Calculated properties

With DFT (r2SCAN), we obtain for CoGa (space group R-3) a density of 8.79 g/cm3, an energy relative to the most stable decomposition products of 25 meV/atom, a crystal binding energy relative to isolated atoms of 3.95 eV per atom and a density of states at the Fermi level of 0.39 per eV per atom. With DFT (r2SCAN), we obtain for Ca5Sm2Rh (space group R-3m, rhombohedral) a density of 3.18 g/cm3 and a density of states at the Fermi level of 1.06 per eV per atom.